{"compound": "palladium silicide", "space_group": "P-62m, hexagonal", "system": "interstitial Mo diffusion", "method": "r²SCAN", "net atomic charge of Mo from Bader analysis, lowest-energy state [e]": 0.61, "m_Mo, lowest-energy state [μ_B]": 0, "relaxation volume in the lowest-energy state [Å^3]": 20.1, "shortest Mo-Si distance in the lowest-energy state [Å]": 2.43, "shortest Mo-Pd distance in the lowest-energy state [Å]": 2.47}